Simulation summary

Calculations on Sr3FeSn2O9 [P-3m1] with MS-PBEl (remark: doubtful: it includes the strain energy of another functional's geometry) yield an enthalpy of formation of -2.0 eV per atom.

Calculations on a sheet of InGaSe3 [Cmc21] (2 layers) with rVV10 yield a CBM depth below vacuum of 5.4 eV.

Calculations on a (100) thin film of Zn2In3 (~11 Å thick, outermost In replaced by Ga) with DFT (r2SCAN) yield a work function φ of 4.3 eV.

With hybrid DFT (HSE06), we obtain for the (001) surface of V2RhPd2 [I4/mmm] (9.4 Å film) a calculated energy band gap of 0.0 eV.